A Ga atom (bonded to 4 O; 3.34 Å from the defect) (the higher in coupling of 2 such) at an O vacancy (charge 0; the missing O was bonded to 3 Ga; nearest metals Ga at 1.4 Å, Ga at 1.5 Å, Ga at 2.3 Å, Ga at 3.3 Å and Ga at 3.3 Å) in Ga₂O₃ (amorphous) was studied in DFT-r2SCAN (remark: such values missed their lab check; a learned potential made the glass), where its ⁷¹Ga C_Q equals 11.9 MHz and its ηQ equals 0.35.

A Ga atom (bonded to 5 O; 3.51 Å from the defect) at an O vacancy holding one H (charge -1; as H on metal; the missing O was bonded to 3 Ga; nearest metals Ga at 1.6 Å, Ga at 1.7 Å, Ga at 2.1 Å, Ga at 3.2 Å and Ga at 3.6 Å) in amorphous Ga-Zn oxide (Ga:Zn = 5:1) was studied in HSE06 on r2SCAN geometries (remark: such values missed their lab check; a learned potential made the glass; metals trap two of the electrons), where its ⁷¹Ga C_Q equals 22.7 MHz.

A Ga atom (bonded to 4 O; 3.70 Å from the defect) at an O vacancy (charge +2; the missing O was bonded to 1 Ga and 3 Zn; nearest metals Ga at 2.2 Å, Zn at 2.7 Å, Zn at 2.8 Å, Zn at 2.8 Å and Zn at 3.1 Å) in Ga-Zn-O in the amorphous phase (Ga:Zn at. ratio 1:1) was studied in DFT-r2SCAN (remark: such values missed their lab check; a learned potential made the glass; includes a lasting rearrangement of the glass), where its ⁷¹Ga C_Q equals -14.6 MHz and its ηQ equals 0.31.

A Ga atom (bonded to 5 O; 3.73 Å from the defect) at interstitial H (charge -1; as a hydroxyl; nearest metals Ga at 2.3 Å, In at 2.5 Å, In at 2.5 Å, In at 2.8 Å and Ga at 3.1 Å) in amorphous In-Ga oxide (In:Ga = 1:2) was studied in HSE06 on r2SCAN geometries (remark: such values missed their lab check; a learned potential made the glass; metals trap two of the electrons, and in HSE06 such forms are almost never as stable as charge +1; includes a lasting rearrangement of the glass), where its ⁷¹Ga C_Q equals -21.3 MHz.

Within LAK on r2SCAN geometries, a Ga atom (bonded to 5 O; 3.65 Å from the defect) at an O vacancy (charge 0; the missing O was bonded to 1 In and 2 Ga; nearest metals In at 1.4 Å, Ga at 1.5 Å, Ga at 2.5 Å, In at 3.4 Å and Ga at 3.6 Å) in amorphous In-Ga oxide (In:Ga = 1:5) (remark: such values missed their lab check; a learned potential made the glass; the sign means little, as η is near 1) is found to have a ⁷¹Ga C_Q of -21.3 MHz.

Within LAK on r2SCAN geometries, a Ga atom (bonded to 5 O at 1.83 to 2.10 Å) in a-In–Ga–Zn–O with cation ratio In:Ga:Zn = 2:3:1 (defect-free, quenched sample 8) (remark: such values missed their lab check; a learned potential made the glass) is found to have a ⁷¹Ga C_Q of -25.7 MHz.

Within HSE06 on r2SCAN geometries, a Ga atom (bonded to 4 O; 3.12 Å from the defect) at an O vacancy (charge +2; the missing O was bonded to 2 Ga and 2 Zn; nearest metals Ga at 1.7 Å, Zn at 2.1 Å, Ga at 2.5 Å, Zn at 2.7 Å and Ga at 3.1 Å) in InGaZnO₄ (amorphous, low density, 4.75 g/cm³) (remark: such values missed their lab check; a learned potential made the glass; includes a lasting rearrangement of the glass; the sign means little, as η is near 1) is found to have a ⁷¹Ga C_Q of -9.0 MHz.

A Ga atom (with a share of the trapped electrons; neighbours O at 1.88, 1.88 and 1.99 Å; nearest metal Zn at 2.50 Å; 2.54 Å from the defect) at interstitial H (charge -1; as a hydroxyl; nearest metals Zn at 2.3 Å, Zn at 2.4 Å, Zn at 2.5 Å, Ga at 2.5 Å and Zn at 2.7 Å) in Ga-Zn-O in the amorphous phase (Ga:Zn at. ratio 1:5) was studied in LAK on r2SCAN geometries (remark: such values missed their lab check; a learned potential made the glass; metals trap two of the electrons, and in HSE06 such forms are almost never as stable as charge +1; includes a lasting rearrangement of the glass), where its ⁷¹Ga C_Q equals -23.2 MHz and its ηQ equals 0.50.